DFT results

## ordered In0.75Ga0.25P in P-43m, cubic
LDA results
transverse speed of sound in a polycrystal: 2.828 km/s
elastic Debye temperature: 327.5 K

## MgSiN2 (magnesium silicon nitride) in R3m, rhombohedral, (11-20) slab, 7.7 Å film
PBE+D3(BJ) results
remark: doubtful: it includes the strain energy of another functional's geometry
surface energy: 1.37 J/m2